TiPt5 (Cmmm), (100) surface, 9.7 Å film by HISS -> calculated energy gap 0.00 eV
monoclinic NiRh7Pd2 (C2, monoclinic) by HSEsol -> calculated energy gap 0.00 eV
tetragonal Y5Ru4Ni (P4/mmm, tetragonal), (101) facet, t_film = 9.9 Å by DFT-PBEsol -> calculated energy gap 0.00 eV
TiPt, slab cut parallel to the (110) plane, ≈8 Å thick, Pt → Ni substitution at the outermost Pt sites by HISS -> calculated energy gap 0.00 eV
Cs2TcBr6, slab cut parallel to the (110) plane, film thickness ~11 Å, plane indexed on the ordered lattice by DFT-HSE06 (remark: doubtful: the run may have ended in a false, metastable or unconverged electronic or spin state) -> calculated energy gap 0.00 eV
monoclinic PtPd6Au2 (C2/m, monoclinic), (100) facet, t_film = 4.2 Å by DFT-HSE06 -> calculated energy gap 0.00 eV
rhombohedral Mn3Sn2 (R-3m, rhombohedral), (10-11) facet, t_film = 8.9 Å by PBEsol+DMFT (remark: not the ground state) -> calculated energy gap 0.00 eV
SrTl2O2 (R-3m) by vdW-DF-cx -> calculated energy gap 1.53 eV
monoclinic Ta2SnO6 (C2/m, monoclinic), (110) facet, t_film = 14.1 Å by HISS+SOC (remark: doubtful: the cells may differ in a second way, such as a distortion that only some of them made, so their differences needn't come from the stated change) -> calculated energy gap 3.99 eV
orthorhombic Ge2Te2S (Cmc21, orthorhombic), (100) facet, t_film = 5.8 Å by DFT-r2SCAN -> calculated energy gap 0.00 eV
monoclinic Mg4Co (C2/c, monoclinic), (001) facet, t_film = 3.9 Å by DFT-HSE06 -> calculated energy gap 0.00 eV
monoclinic Hf2Zr2SnS10 (C2/m, monoclinic), 2D sheet, 1 monolayer by HISS -> calculated energy gap 2.25 eV
tetragonal Sc2N (I41/amd, tetragonal), (001) facet, t_film = 11.8 Å by SCAN+rVV10 -> calculated energy gap 0.00 eV
AgAu5Cu (Imm2) by DFT-HSE06 -> calculated energy gap 0.00 eV
monoclinic Hg3Zn2Se2Te3 (Cm, monoclinic) by HSEsol -> calculated energy gap 0.35 eV
Ir5Rh4 (I4/mmm), (100) surface, 12.1 Å film by DFT-PBEsol -> calculated energy gap 0.00 eV